Computed values

| crystal | symmetry | system | theory | remark | result |
|---|---|---|---|---|---|
| Y<sub>2</sub>PdGa | P2<sub>1</sub>/m | Cu<sub>Pd</sub>, on 1 of 8 sublattice sites | r2SCAN+SOC | - | density of states N(E) averaged over approximately E<sub>F</sub> ± 0.4 eV 0.624 states/eV per atom |
| uranium tetraaluminide | Imma | - | PBEsol | not the ground state | density of states N(E) averaged over approximately E<sub>F</sub> ± 0.2 eV 1.607 states/eV per atom; spin polarisation of the electronic states near the Fermi level 51.35 %; maximum spin magnetic moment on a single atom 1.692 μ_B |
| Mg<sub>5</sub>Pt<sub>6</sub>Al | Immm | Vac<sub>Mg</sub><sup>0</sup> (site 1 of 3), supercell size: 24 atoms, reference: pure elements | r2SCAN | - | formation energy E<sub>f</sub> 2.23 eV |
| hafnium germanate | C2/c | Na<sub>Ge</sub>, on 1 of 4 sublattice sites | r2SCAN | - | unit-cell parameter a 7.063 Å; b-axis lattice constant 10.47 Å; unit cell dimension c 4.997 Å; avg. dopant–NN distance (4 neighbors) 2.110 Å; volume change per atom 4.325 % |